We ran r2SCAN+SOC on tetragonal CuRh₅Sc₂B₂ (#127) and found that its density of states within about 0.4 eV of the Fermi level is 0.469 states/eV per atom.

We ran SG4 on a substitutional Sb impurity at the Ta site in hexagonal tantalum disilicide (doped with 11.1% antimony) and found that its density of states within about 0.4 eV of the Fermi level is 0.317 states/eV per atom.

We ran DFT (r2SCAN) on a neutral Ga interstitial in La2PtZn3Ga4 (P-4m2) (30-atom cell) and found that its density of states within about 0.4 eV of the Fermi level is 0.329 states/eV per atom.

When tetragonal PtIr (#129) is calculated with DFT (r2SCAN), the density of states within about 0.4 eV of the Fermi level is 1.093 states/eV per atom.